First-principles data

* tetragonal N$_{3}$Ru$_{4}$Y$_{8}$ in #99: r2SCAN+rVV10 ω$_{p}$ (maximum over directions) 4.30 eV, ħω_p,max − ħω_p,min 3.91 eV